DFT results

1. Si36N22C28H54 model of a-SiCN:H at 39 at% H, reaction Si-H + H2 → Si-H + H2 of one molecule with one Si-H bond, single typical site, bond length 1.49 Å, target Si coordination: 1 H, 1 N, 2 C, leaving H coordination: 1 Si: PBE0-D3(BJ) on r²SCAN+rVV10 geometries (remark: the same calculation in r2SCAN+rVV10 missed its lab check on reaction energies; the glass is a bond-switching model; an exchange, so it measures only a rearrangement of the glass) reaction energy (from the free gas and the empty glass, with the by-product removed to the gas, negative if favourable) 0.00 eV
2. W(100) without adsorbates, one impact of a neutral 8 eV He atom, incident along the normal, on a line that passes 0.90 Å from W at the top and 1.31 Å from W 1.5 Å below the top, slab at 0 K: r²SCAN molecular dynamics (remark: one trajectory, not a mean) greatest depth of the He (below the host's highest atom, negative above it) -0.81 Å, closest approach of the projectile to any W atom 1.32 Å, greatest recoil energy of any of the slab's W atoms 0.32 eV
3. the reaction Mo(NH)I2* → MoNI2* + H* on Mo/N-terminated β-Mo2N(001): rev-vdW-DF2 (remark: this method missed its lab check; the program warned about an electronic state) activation barrier from the adsorbed reactant 1.17 eV
4. ruthenium at a Σ3 (112)[1-10] symmetrical tilt grain boundary in face-centered cubic copper, solute coverage 1.6 atoms/nm²: DFT-PBEsol (remark: the same calculation in r2SCAN missed its lab check) segregation energy from its most stable site in bulk Cu (negative if bound) (most stable site) -0.08 eV
5. 4H-SiC, Nb_Si defect, 4H polytype, quasicubic silicon site, +1 charge state, defect density 1 × 10²⁰ cm⁻³, without phonon-electron scattering: HSE06 (partly with r²SCAN force constants) + T-matrix and Boltzmann transport (remark: the same calculation in r2SCAN missed its lab check on dopants that give free carriers; the defect's scattering is probably a little low; from a small supercell, whose images affect the defect strongly) lattice thermal conductivity at 300 K (perpendicular to c) 188 W/(m K), lattice thermal conductivity at 300 K (along c) 160 W/(m K)
6. H2 adsorbed on the Ru (10-15) facet: r²SCAN+rVV10//rev-vdW-DF2 (remark: the same calculation in rev-vdW-DF2 missed its lab check) adsorption energy (negative if bound) -0.76 eV
7. dehydrated a-SiO2 (strained, exposed Si sites, 1.4 free OH nm⁻²), Si atom (in C3H9Si; bonded to 3 C, and to O of the surface) of the adsorbed product of the step O-H* + SiMe3(NMe2) → O-SiMe3* + HNMe2, surface coverage 0.69 nm⁻²: PBEsol ΔSCF on r²SCAN+rVV10 geometries (remark: not checked against measurements; one small patch, and a learned potential made the glass; the surface is metastable, as it has a lower form; the product may have lower forms) core-level Si 2p3/2 binding-energy shift (relative to Si bonded to N and 3 C in gaseous SiMe3(NMe2)) 0.41 eV
8. BN (space group F-43m, No. 216), C_N-V_B complex, lowest-energy configuration for each charge state: hybrid DFT (HSE06) (remark: not checked against measurements) lowest principal value of the elastic dipole (positive if it expands the crystal) (charge 0) 0.0 eV, middle principal value of the elastic dipole (positive if it expands the crystal) (charge 0) 9.3 eV, highest principal value of the elastic dipole (positive if it expands the crystal) (charge 0) 9.3 eV